Q: What does r2SCAN meta-GGA give for a (001)-oriented YCu$_{3}$P$_{2}$ surface in C2/m (19.0 Å film)?
A: The electron work function is 2.45 eV.

Q: What does DFT (PBEsol) give for Mn$_{2}$Co$_{2}$Ni$_{2}$Au$_{2}$N in Fmmm?
A: The heat of formation is -0.04 eV atom⁻¹.

Task: estimate the r2SCAN+D3(BJ) result for ordered BaGeAs$_{0.5}$P$_{1.5}$ in C2 (remark: doubtful: it includes the strain energy of another functional's geometry).
Answer: heat of formation -0.71 eV atom⁻¹

Task: estimate the HSE06 hybrid DFT result for cobalt at the tin position ($\mathrm{Co_{Sn}}$) in rock-salt SnSe in Fm-3m (6.25% Co).
Answer: max. atomic spin moment m$_{s}$ 2.523 Bohr magnetons

Q: What does rVV10 give for an atomically thin sheet of Pd$_{5}$BiSe$_{2}$ in I4/mmm (1 layer)?
A: The heat of formation is -0.13 eV atom⁻¹.

Task: estimate the vdW-DF-C09 result for a neutral magnesium-on-rhodium antisite defect ($\mathrm{Mg_{Rh}}$) (8-fold site) in Mg$_{5}$Rh$_{6}$Bi in C2/m (36-atom cell).
Answer: near-Fermi-level density of states (DOS, window half-width ≈ 0.4 eV) 0.302 states/eV per atom

Q: What does DD-RSH-CAM give for a neutral vacant oxygen site ($\mathrm{Va_{O}}$) in RbLuO$_{2}$ in P6$_{3}$/mmc (32-atom cell)?
A: The calculated largest energy gap near the Fermi level is 3.915 eV and the calculated energy separation between the highest filled and lowest empty states is 2.589 eV.

Q: What does r2SCAN meta-GGA give for AuAgCu2 in Pmmm?
A: The near-Fermi-level density of states (DOS, window half-width ≈ 0.2 eV) is 0.264 states/eV per atom and the mean Fermi velocity ⟨v$_{F}$⟩ is 10.78 10⁵ m/s.

Q: What does r2SCAN meta-GGA give for TiCoNi6 in P4/mmm?
A: The near-Fermi-level density of states (DOS, window half-width ≈ 0.4 eV) is 0.819 states/eV per atom, the spin polarisation of the electronic states near the Fermi level is -67.76 % and the max. atomic spin moment m$_{s}$ is 2.164 Bohr magnetons.

Q: What does DFT-LDA give for zinc at the silver position ($\mathrm{Zn_{Ag}}$) in Ru$_{6}$CoAg in P4/mmm (1 in 4) (remark: doubtful: it includes the strain energy of another functional's geometry)?
A: The energy of substitution is -1.32 eV.

Task: estimate the HSE12 result for LiAg$_{3}$Ru$_{2}$O$_{6}$ in C2/m.
Answer: total magnetic moment per atom 0.33 μB/atom

Q: What does HSE06 hybrid DFT give for a neutral sulfur-on-arsenic antisite defect ($\mathrm{S_{As}}$) in NpAsS in P4/nmm (24-atom cell) (remark: doubtful)?
A: The total spin magnetic moment of the cell is 30.59 Bohr magnetons.

Q: What does HSE06 hybrid DFT give for Ge substituting for Si in SiO2 in R-3 (1 in 12) (remark: doubtful: two programs disagree under PBEsol)?
A: The lattice constant a is 12.63 Å, the length of lattice vector c is 7.275 Å and the relative change in volume per atom is -1.189 %.

Q: What does PET-OMAD-S (machine-learned potential) give for a (101)-oriented Ti$_{4}$WGe$_{3}$ surface in I4/mcm (11.3 Å film)?
A: The surface energy γ is 1.98 J/m2.

Q: What does TM give for germanium at the indium position ($\mathrm{Ge_{In}}$) in Y$_{6}$RuIn$_{2}$ in P31m (1 in 6) (remark: doubtful: it includes the strain energy of another functional's geometry)?
A: The energy of substitution is -1.05 eV.

Q: What does r2SCAN meta-GGA give for Pt$_{5}$Ga$_{3}$ in Pbam?
A: The lattice constant a is 5.527 Å, the unit-cell edge length b is 10.92 Å, the length of lattice vector c is 3.946 Å, the ρ$_{calc}$ is 16.52 g/cm3, the mean nearest-neighbor separation is 2.574 Å and the mean separation ⟨d⟩ between gallium and its 12 closest neighbors is 2.782 Å.

Q: What does HSE06 hybrid DFT give for NaMg2AlSeS3 in Cm?
A: The effective mass of electrons is 0.27 m₀.

Task: estimate the r2SCAN meta-GGA result for CuIn in P4/mmm.
Answer: mean atomic volume 17.0 Å3/atom

Q: What does PET-OMAD-S (machine-learned potential) give for a (110)-oriented CaRu$_{2}$Ga$_{3}$ surface in Cmcm (12.1 Å film)?
A: The surface energy γ is 1.39 J/m2.

Q: What does HSE06 hybrid DFT give for a (001)-oriented CoPd$_{2}$ surface in I4/mmm (5.5 Å film)?
A: The electron work function is 4.66 eV.

Q: What does MS0 give for carbon at the nitrogen position ($\mathrm{C_{N}}$) (next to 2 In, 2 Sc and 2 Y) in YSc$_{4}$In$_{3}$N$_{8}$ in C2/m (1 in 16) (remark: doubtful: it includes the strain energy of another functional's geometry)?
A: The energy of substitution is 3.79 eV.

Q: What does DFT (PBEsol) give for a (010)-oriented V$_{3}$S$_{4}$ surface in C2/m (7.9 Å film) (remark: not the ground state)?
A: The surface energy γ is 1.21 J/m2.

Task: estimate the DFT-LDA result for MgAuIn in F-43m (remark: doubtful: it includes the strain energy of another functional's geometry).
Answer: heat of formation -0.37 eV atom⁻¹

Task: estimate the WC result for a neutral tantalum-on-silicon antisite defect ($\mathrm{Ta_{Si}}$) (site 7 of 7) in TaSi$_{7}$C$_{8}$ in Cm (32-atom cell).
Answer: near-Fermi-level density of states (DOS, window half-width ≈ 0.4 eV) 0.237 states/eV per atom

Task: estimate the HSE06 hybrid DFT result for a neutral Ni-on-V antisite in VNi3Se4 in P-43m (32-atom cell, from the pure elements) (remark: doubtful: it includes the strain energy of another functional's geometry).
Answer: defect formation energy 2.12 eV

Q: What does r2SCAN meta-GGA give for a neutral vacant oxygen site ($\mathrm{Va_{O}}$) (6-fold site) in Ca$_{6}$TiO$_{8}$ in Fm-3m (30-atom cell)?
A: The average outward breathing displacement of the defect's nearest neighbours is 0.029 Å and the largest host-atom relaxation distance is 0.035 Å.

Task: estimate the PET-OMat-S (machine-learned potential) result for the (11-20) surface of Ni3Cu in R-3m (3.7 Å film).
Answer: surface energy γ 2.26 J/m2

Task: estimate the r2SCAN meta-GGA result for gallium at the indium position ($\mathrm{Ga_{In}}$) (site 2 of 2) in CoIn in P6/mmm (1 in 18) (remark: doubtful).
Answer: energy of substitution -0.11 eV

In the lab, Pd1.5Te2 (alloy) shows a band gap of 0 eV (a metal, no gap).
Task: estimate the rVV10 result for Pd$_{3}$Te$_{4}$ in C2/m.
Answer: calculated band gap E$_{g}$ 0.00 eV

Q: What does r2SCAN+rVV10 give for iridium at the magnesium position ($\mathrm{Ir_{Mg}}$) (4-fold site) in Mg$_{2}$SiO$_{4}$ in Cmc2$_{1}$ (1 in 12)?
A: The energy of substitution is 7.55 eV.

Q: What does DFT (PBEsol) give for V4Rh5 in I4/mmm?
A: The near-Fermi-level density of states (DOS, window half-width ≈ 0.2 eV) is 1.194 states/eV per atom.

Task: estimate the DFT-LDA result for NbMn2 in P63/mmc.
Answer: near-Fermi-level density of states (DOS, window half-width ≈ 0.4 eV) 1.490 states/eV per atom